amorphous Si2N2O surface with 1.7 NH2/nm², 3.4 OH/nm² and 3.4 NH/nm², etch step (*N)(*O)2Si(NH2) + HF(g) + NH3(g) → (*N)(*O)SiF(NH2) + *OH + NH3(g) (HF breaking the Si-O back bond, with NH3 as the proton's relay), fourfold-coordinated Si, initially 1.63/1.64 Å from its O neighbors and 1.71/1.72 Å from its N neighbors, 1.63 Å bond dissociates, 1.18 nm² simulation cell; rev-vdW-DF2//r2SCAN+rVV10 (remark: not checked against measurements; a proton is already shared or passed in the adsorbed state; one patch of a glass that a learned potential made; one site of one small amorphous model; other bonds change too; the surface is metastable, as it has a lower form); total binding energy of the two coadsorbed reactants relative to the free molecules and surface (negative if bound) -1.67 eV
α-cristobalite SiO2(101) with a single-silanol density of 4.9 nm⁻², reaction O-SiCl3* + H2O + pyridine → O-SiCl2(OH)* + pyridine·HCl (co-reactant's ligand exchange; following O-H* + SiCl4 → O-SiCl3* + HCl; the grafted Si is bonded to one O of the surface), simulation cell of area 1.63 nm²; rev-vdW-DF2//r2SCAN+rVV10 (remark: not checked against measurements); coadsorption energy of both molecules in the pre-reaction state, negative when bound -1.68 eV; final-state energy with the by-product desorbed, referenced to the isolated reactants -0.68 eV; overall reaction energy at the most favourable site found (isolated reactants → isolated products) -0.92 eV; reaction energy from isolated reactants to adsorbed products (before desorption) -2.09 eV; gaseous product desorption energy 1.41 eV
β-Si3N4(0001) with NH2 and NH coverages of 6.0 and 6.0 nm⁻², etch step (*N)2(*NH)Si(SH) + HF(g) + H2O(g) → (*N)2SiF(SH) + *NH2 + H2O(g) (HF breaking the Si-N back bond (to *NH), with H2O as the proton's relay), in-plane cell area of 1.50 nm²; rev-vdW-DF2//r2SCAN+rVV10 (remark: not checked against measurements; a proton is already shared or passed in the adsorbed state); total binding energy of the two coadsorbed reactants relative to the free molecules and surface (negative if bound) -1.34 eV
hydroxylated monoclinic ZrO2(-111), with 2.3 terminal OH, 2.3 bridging OH and 2.3 H2O per nm², etch step *Zr + *OH + HCl(g) + H2O(g) → *Zr-Cl + H2O(g) + H2O(g) (HCl turning OH into H2O, with H2O as the proton's relay), 1.33 nm² cell; r2SCAN+rVV10 (remark: not checked against measurements); total binding energy of the two coadsorbed reactants relative to the free molecules and surface (negative if bound) -1.45 eV; ΣE(isolated products) − ΣE(isolated reactants) -0.42 eV; ΔE_rxn (separated reactants → separated products, best site found) -0.49 eV; reaction energy from separated reactants to adsorbed products -2.06 eV; total desorption energy of the two gaseous products 1.65 eV
NH2/H-terminated Si(100)-(2×1) (one of each per dimer, all NH2 on one side of the row), etch step (*Si)2(*SiH)Si(NH2) + HF(g) + H2O(g) → (*Si)(*SiH)SiF(NH2) + *SiH + H2O(g) (HF breaking the Si-Si back bond, with H2O as the proton's relay), in-plane cell area of 1.18 nm²; HSE06-D3(BJ)//r2SCAN+rVV10 (remark: not checked against measurements); total binding energy of the two coadsorbed reactants relative to the free molecules and surface (negative if bound) -1.33 eV
OH/H-terminated GaAs(110) (OH on every top Ga, H on every top As), etch step *Ga + *OH + HF(g) + NH3(g) → *Ga-F + H2O(g) + NH3(g) (HF turning OH into H2O, with NH3 as the proton's relay), cell area 1.35 nm²; HSE06-D3(BJ)//r2SCAN+rVV10 (remark: not checked against measurements; the surface is metastable, as it has a lower form); total binding energy of the two co-adsorbed molecules before reaction (negative if bound) -1.30 eV; energy change of reaction, separated reactants to products after desorption -0.35 eV; reaction energy from the separated reactants to the adsorbed products, before desorption -1.49 eV; total desorption energy of both gaseous products 1.15 eV
hydroxylated rutile SnO2(110), with 4.7 terminal OH and 4.7 bridging OH per nm², etch step *Sn + *OH + HCl(g) + H2O(g) → *Sn-Cl + H2O(g) + H2O(g) (HCl turning OH into H2O, with H2O as the proton's relay), in-plane cell area of 1.29 nm²; rev-vdW-DF2//r2SCAN+rVV10 (remark: not checked against measurements; sensitive to the slab's thickness); total binding energy of the two coadsorbed reactants relative to the free molecules and surface (negative if bound) -0.96 eV; ΣE(isolated products) − ΣE(isolated reactants) -0.35 eV; reaction energy from separated reactants to adsorbed products -1.21 eV; total desorption energy of the two gaseous products 0.86 eV